{"formula": "InGaZnO₄ (amorphous, low density, 5.53 g/cm³)", "case": "Ga atom (bonded to 4 O; 2.47 Å from the defect) at an O vacancy holding two H (charge +2; as one H on metal and a hydroxyl; the missing O was bonded to 2 In, 1 Ga and 1 Zn; nearest metals Ga at 1.7 Å, Zn at 2.0 Å, In at 2.6 Å, In at 2.9 Å and Ga at 3.1 Å)", "xc": "LAK on r2SCAN geometries", "remark": "such values missed their lab check; a learned potential made the glass", "nuclear quadrupole coupling constant C_Q of ⁷¹Ga [MHz]": 38.2}